First-principles data

When RbNi(SeH)Se in Pnma is calculated with HSE, the calculated direct band gap is 2.11 eV. We ran r²SCAN on Y2Ni2Pb in P4/mbm and found that its shear modulus μ is 36 GPa and its modulus of elasticity in tension is 94 GPa. When La2Cd3O2Br8 in P-3m1 is calculated with r²SCAN+D4, the density is 5.17 g/cm^3 and the decomposition energy ΔE_d (compound minus competing phases) is 47 meV atom⁻¹. We ran r²SCAN on LaCuSe2 in P2_1/c and found that its decomposition energy for Se(s) loss is 0.61 eV per Se atom and its first-step mass loss due to Se release is 11.0 %.